Relaxed structures from a DFT study of the aqueous cleavage of the Si-N bond of SiF3-N(SiH3)2 (a cluster model of silicon nitride) by H3PO4; 2 further explicit waters

They can include metastable forms and fragments. Learned potentials proposed many of the starting structures.

The reactants' complex (3 F, 13 H, 1 N, 6 O, 1 P and 3 Si atoms, singlet), relaxed in B3LYP-D4 in a continuum of water:
27
pbc="F F F"
F -0.057 -0.319 -1.96
Si -0.576 -1.667 -1.301
F -1.298 -2.42 -2.51
F 0.692 -2.565 -0.957
N -1.568 -1.467 0.036
Si -1.417 -2.474 1.488
Si -2.95 -0.358 -0.005
O 1.703 2.191 1.831
P 0.61 1.085 1.463
O 1.388 -0.071 0.73
O -0.286 1.842 0.433
O -0.152 0.562 2.611
O 2.865 0.67 -1.332
O 0.948 2.649 -1.679
H -1.803 -3.87 1.17
H -2.37 -1.911 2.47
H -0.035 -2.46 2.004
H -2.878 0.379 -1.287
H -2.906 0.562 1.147
H -4.207 -1.143 0.05
H 2.389 1.892 2.453
H 1.979 0.202 -0.035
H 0.182 2.202 -0.405
H 3.783 0.917 -1.134
H 2.922 -0.001 -2.032
H 1.324 3.537 -1.58
H 1.717 2.034 -1.671

The products' complex (3 F, 13 H, 1 N, 6 O, 1 P and 3 Si atoms, singlet), relaxed in B3LYP-D4 in a continuum of water:
27
pbc="F F F"
F 1.11 0.452 -0.804
Si 0.317 1.906 -0.443
F 1.011 2.574 -1.772
F -0.422 3.375 -0.102
N 0.602 -0.928 1.723
Si 2.024 -1.823 0.993
Si 0.112 -1.299 3.439
O -1.186 -0.662 -2.455
P -1.747 -0.211 -1.068
O -3.285 0.139 -1.247
O -1.503 -1.246 -0.031
O -1.197 1.208 -0.737
O -0.491 1.257 -4.056
O 0.975 1.806 1.087
H 2.296 -2.935 1.929
H 1.605 -2.322 -0.326
H 3.149 -0.875 0.946
H -0.344 -2.701 3.439
H 1.319 -1.101 4.264
H -0.965 -0.348 3.773
H -0.945 0.074 -3.117
H 0.794 0.101 1.636
H -3.855 -0.627 -1.438
H -0.233 -1.078 1.088
H -0.014 0.94 -4.84
H 0.15 1.811 -3.577
H 0.72 2.516 1.696

An intermediate (3 F, 13 H, 1 N, 6 O, 1 P and 3 Si atoms, singlet), relaxed in B3LYP-D4 in a continuum of water:
27
pbc="F F F"
F 1.761 -1.554 -0.898
Si 0.441 -1.357 0.186
F 0.214 -2.971 0.143
F -0.966 -1.225 1.161
N 1.427 -0.555 1.355
Si 3.168 -0.543 1.162
Si 0.667 0.31 2.676
O 0.977 1.611 -1.511
P 0.016 0.522 -2.134
O -1.173 1.081 -2.824
O 0.948 -0.228 -3.152
O -0.39 -0.451 -0.996
O -3.136 0.332 0.647
O -3.473 0.863 -1.762
H 3.623 0.323 0.047
H 3.711 -1.909 0.971
H 3.748 -0.003 2.416
H -0.384 1.236 2.19
H 1.716 1.128 3.333
H 0.084 -0.589 3.701
H 0.583 2.179 -0.825
H -2.553 0.94 -2.221
H 1.592 -0.82 -2.709
H -2.336 -0.219 0.801
H -2.99 1.147 1.156
H -3.32 0.626 -0.734
H -3.956 0.127 -2.178

An intermediate (3 F, 13 H, 1 N, 6 O, 1 P and 3 Si atoms, singlet), relaxed in B3LYP-D4 in a continuum of water:
27
pbc="F F F"
F 1.543 -0.758 -2.955
Si 0.977 0.207 -1.783
F 0.374 1.295 -2.874
F 1.985 1.31 -1.147
N 1.729 -1.093 -0.491
Si 0.678 -2.571 -0.29
Si 2.192 -0.365 1.117
O -2.089 1.839 -0.99
P -2.014 0.294 -1.262
O -2.561 -0.059 -2.583
O -2.727 -0.466 -0.099
O -0.484 -0.1 -1.063
O -1.849 0.162 2.234
O -0.9 2.58 1.239
H 1.594 -3.667 0.087
H 0.005 -2.859 -1.569
H -0.265 -2.281 0.805
H 3.517 0.261 0.97
H 1.135 0.588 1.493
H 2.244 -1.489 2.078
H -1.643 2.165 -0.146
H -1.179 3.425 1.628
H 0.065 2.641 1.145
H -2.386 -0.261 0.847
H -1.115 -0.416 2.497
H 2.611 -1.413 -0.92
H -1.435 1.032 2.032

An intermediate (3 F, 13 H, 1 N, 6 O, 1 P and 3 Si atoms, singlet), relaxed in B3LYP-D4 in a continuum of water:
27
pbc="F F F"
F -0.309 1.645 0.459
Si 1.098 0.879 -0.181
F 1.74 2.367 -0.397
F 2.456 0.198 -0.917
N 1.285 -0.07 1.253
Si 0.263 0.234 2.644
Si 2.473 -1.358 1.265
O -1.196 -1.108 -3.06
P -1.27 -0.074 -1.887
O -2.076 1.136 -2.369
O -2.011 -0.78 -0.746
O 0.166 0.308 -1.503
O -1.076 -2.871 0.274
O -1.862 3.268 -1.104
H 0.335 1.643 3.098
H -1.154 -0.134 2.411
H 0.765 -0.614 3.753
H 2.256 -2.32 0.157
H 3.871 -0.865 1.218
H 2.305 -2.106 2.535
H -0.714 -0.832 -3.861
H -1.99 2.068 -1.863
H -0.912 -2.779 1.227
H -0.218 -3.115 -0.112
H -1.592 -1.64 -0.314
H -1.264 2.974 -0.385
H -1.371 3.947 -1.594

An intermediate (3 F, 13 H, 1 N, 6 O, 1 P and 3 Si atoms, singlet), relaxed in B3LYP-D4 in a continuum of water:
27
pbc="F F F"
F -0.563 -1.65 0.496
Si -0.082 -0.676 1.822
F -0.407 -1.92 2.82
F 0.128 0.354 3.136
N 1.501 -0.419 1.191
Si 2.53 0.794 1.933
Si 2.065 -1.35 -0.184
O -2.709 0.375 -0.717
P -2.23 -0.113 -2.05
O -1.641 -1.57 -1.951
O -3.348 -0.214 -3.148
O -1.211 0.828 -2.74
O 0.274 2.241 -1.225
O -1.426 0.35 1.375
H 3.752 0.907 1.101
H 2.947 0.427 3.308
H 1.878 2.125 1.959
H 1.892 -2.806 0.033
H 3.514 -1.081 -0.345
H 1.385 -0.965 -1.444
H -1.983 0.337 0.455
H 0.002 2.144 -0.297
H 1.2 1.948 -1.249
H -0.602 1.384 -2.119
H -4.06 -0.855 -2.97
H -1.204 -1.75 -1.084
H -1.601 1.155 1.893

An intermediate (3 F, 13 H, 1 N, 6 O, 1 P and 3 Si atoms, singlet), relaxed in B3LYP-D4 in a continuum of water:
27
pbc="F F F"
F 0.386 -0.21 -0.592
Si 0.366 0.285 1.075
F -1.013 -0.619 1.257
F 0.213 0.813 2.677
N 1.91 -0.446 1.354
Si 2.673 -0.243 2.919
Si 2.684 -1.377 0.086
O -3.164 -0.998 -0.369
P -2.853 -0.437 -1.807
O -1.468 -1.021 -2.261
O -3.924 -1.098 -2.737
O -2.947 1.043 -1.916
O -0.951 2.564 -1.651
O 0.132 1.856 0.507
H 4.02 -0.861 2.842
H 1.934 -0.919 4.013
H 2.86 1.185 3.271
H 1.837 -2.498 -0.386
H 3.92 -1.964 0.658
H 3.081 -0.545 -1.076
H -2.448 -0.868 0.298
H -0.469 2.268 -0.774
H -0.338 2.429 -2.396
H -1.769 1.94 -1.79
H -3.999 -2.069 -2.701
H -0.699 -0.746 -1.693
H 0.026 2.535 1.192

An intermediate (3 F, 13 H, 1 N, 6 O, 1 P and 3 Si atoms, singlet), relaxed in B3LYP-D4 in a continuum of water:
27
pbc="F F F"
F -0.537 -1.735 0.489
Si -0.122 -0.686 1.824
F -0.414 -1.946 2.823
F 0.143 0.326 3.163
N 1.474 -0.435 1.191
Si 2.489 0.791 1.922
Si 2.056 -1.392 -0.153
O -2.748 0.519 -0.733
P -2.203 -0.051 -2.05
O -1.663 -1.495 -1.83
O -3.336 -0.145 -3.113
O -1.17 0.865 -2.712
O 0.367 2.212 -1.281
O -1.447 0.269 1.371
H 3.701 0.927 1.077
H 2.937 0.439 3.292
H 1.823 2.116 1.954
H 1.925 -2.847 0.098
H 3.5 -1.098 -0.323
H 1.38 -1.062 -1.431
H -2.192 0.393 0.16
H 0.133 2.108 -0.344
H 1.285 1.902 -1.353
H -0.511 1.419 -2.096
H -4.055 -0.778 -2.934
H -1.212 -1.656 -0.952
H -1.602 1.041 1.938

An intermediate (3 F, 13 H, 1 N, 6 O, 1 P and 3 Si atoms, singlet), relaxed in B3LYP-D4 in a continuum of water:
27
pbc="F F F"
F 1.503 0.388 3.148
Si 1.322 0.446 1.494
F 0.165 1.601 1.626
F 2.866 0.931 1.305
N 1.137 0.606 -0.445
Si 0.873 2.307 -1.034
Si 2.437 -0.249 -1.385
O -1.006 -2.493 0.032
P -1.994 -1.547 -0.754
O -3.15 -1.103 0.195
O -2.781 -2.529 -1.707
O -1.279 -0.427 -1.419
O 0.875 -1.146 1.37
O -2.693 1.02 1.584
H -0.547 2.649 -0.845
H 1.779 3.193 -0.28
H 1.226 2.306 -2.471
H 2.924 -1.398 -0.601
H 3.509 0.737 -1.629
H 1.82 -0.683 -2.654
H -0.265 -2.006 0.494
H -2.959 -0.266 0.753
H -2.236 -2.977 -2.378
H 0.238 0.13 -0.707
H -1.748 1.259 1.584
H 0.903 -1.639 2.206
H -2.919 0.89 2.519

An intermediate (3 F, 13 H, 1 N, 6 O, 1 P and 3 Si atoms, singlet), relaxed in B3LYP-D4 in a continuum of water:
27
pbc="F F F"
F 2.409 -1.285 0.838
Si 1.593 -0.326 -0.29
F 1.079 -1.686 -1.14
F 2.936 -0.141 -1.273
N 0.531 0.759 -1.587
Si -0.972 1.541 -0.933
Si 0.242 -0.097 -3.165
O 0.285 -1.699 2.919
P -0.077 -0.331 2.229
O 0.848 0.792 2.744
O -1.518 -0.031 2.653
O 0.069 -0.441 0.711
O -3.413 -1.129 1.441
O 1.966 1.164 0.583
H -0.695 2.199 0.352
H -1.353 2.559 -1.941
H -2.028 0.516 -0.852
H 1.494 -0.687 -3.663
H -0.841 -1.077 -2.97
H -0.216 0.956 -4.103
H 1.148 -2.065 2.644
H 1.172 1.537 -1.8
H -3.379 -2.099 1.504
H -2.304 -0.52 2.153
H -3.319 -0.933 0.493
H 1.442 1.112 1.911
H 2.901 1.412 0.542

An intermediate (3 F, 13 H, 1 N, 6 O, 1 P and 3 Si atoms, singlet), relaxed in B3LYP-D4 in a continuum of water:
27
pbc="F F F"
F 1.649 0.142 -0.096
Si 0.34 -0.884 -0.332
F -0.972 -1.9 -0.562
F 1.333 -2.219 -0.113
N -0.061 -0.773 1.575
Si -1.769 -1.231 2.004
Si 1.183 -1.56 2.643
O -0.703 0.484 -0.69
P -0.727 1.955 -0.227
O 0.315 2.773 -1.083
O -0.505 2.173 1.223
O -2.178 2.391 -0.719
O 0.949 1.409 -3.298
O 0.711 -0.955 -2.158
H -1.886 -2.697 1.926
H -1.952 -0.787 3.405
H -2.706 -0.517 1.123
H 2.531 -1.141 2.229
H 0.893 -1.078 4.013
H 0.978 -3.018 2.57
H 1.451 -1.53 -2.415
H 0.355 1.531 -4.058
H -2.423 3.306 -0.495
H 1.842 1.593 -3.635
H -0.006 0.246 1.771
H 0.54 2.36 -1.965
H 0.821 -0.072 -2.634
